According to HSEsol, a (100)-oriented surface of ordered Cd$_{0.2}$Hg$_{0.8}$Se$_{0.4}$Te$_{0.6}$ (I$\bar{4}$m2) (6.8-Å-thick slab) has an electron affinity of 4.4 eV.
At the r2SCAN-L level, a two-dimensional (2D) nanosheet of ordered W$_{0.5}$Mo$_{0.5}$SeTe (Cm) (3L) (remark: doubtful) shows an electron affinity of 3.8 eV.
According to r2SCAN+D3(BJ), a sheet of Hf4ZrS4Se6 (Cm) (2 layers) has an electron affinity of 5.1 eV.
According to r2SCAN, a thin (11$\bar{2}$0)-oriented layer of potassium scandium selenide (KScSe$_2$) (thickness: approx. 14 Å, indexing: ordered cell) has an electron affinity of 2.8 eV.
At the HSE06 level, a (10$\bar{1}$0)-oriented surface of barium hafnium sulfide (BaHfS$_3$) (R$\bar{3}$c) (4.1-Å-thick slab) shows an electron affinity of 3.3 eV.
At the HSE06 level, a (100)-oriented surface of yttrium scandium indium nitride (YScInN$_3$) (P4/nmm) (8.3-Å-thick slab) shows an electron affinity of 3.3 eV.
At the r2SCAN+D3(BJ) level, a two-dimensional (2D) nanosheet of 1T-palladium diselenide (P$\bar{3}$m1) (layer count 1) shows an electron affinity of 4.9 eV. Measurements on PdSe2 (Pbca) find an electron affinity of 4.35 eV (nanostructure, 10.5 nm thick nanosheet).
At the PBEsol level, a (100)-oriented surface of avogadrite (potassium tetrafluoroborate) (13.0-Å-thick slab) shows an electron affinity of 0.7 eV.
According to r2SCAN, a (100)-oriented surface of mercury sulfide (HgS) (Pmmn) (4.2-Å-thick slab) has an electron affinity of 4.2 eV.
According to HSE06, the (11-20) surface of AlBN2 (R3m) (5.7 Å film) has an electron affinity of 2.1 eV.
According to HSEsol, a two-dimensional (2D) nanosheet of ordered W$_{0.5}$Mo$_{0.5}$SSe (C2/m) (2L) has an electron affinity of 4.3 eV.
According to r2SCAN+rVV10, a two-dimensional (2D) nanosheet of ordered PtS$_{0.5}$SeTe$_{0.5}$ (P2$_1$) (layer count 1) (remark: doubtful) has an electron affinity of 4.0 eV.
According to LDA, a (11$\bar{2}$0)-oriented surface of ordered Sc$_2$CS$_{0.5}$Se$_{0.5}$ (P$\bar{6}$m2) (8.6-Å-thick slab) has an electron affinity of 4.2 eV.
According to r2SCAN, a neutral missing Si atom (VSi) in a sheet of silicon ditelluride (SiTe$_2$) (supercell of 24 atoms) has an electron affinity of 3.9 eV.
At the HSE12s level, the (100) surface of Li3ClI2 (Imm2) (6.4 Å film) shows an electron affinity of 1.7 eV.
According to GAM, a (100)-oriented surface of Cu$_2$MgSe$_4$Si (I$\bar{4}$2m) (5.7-Å-thick slab) (remark: doubtful: the cells may differ in a second way, such as a distortion that only some of them made, so their differences needn't come from the stated change) has an electron affinity of 2.8 eV.